DFT results

When HgSSnTe (space group C2/m, monoclinic) is calculated with r2SCAN, the electronic density of states near the Fermi level (within about 0.2 eV) is 0.302 states/eV per atom.
We ran HISS on MnZnGe (space group P4/nmm) (remark: not the ground state) and found that its volume per atom is 17.2 A^3/atom.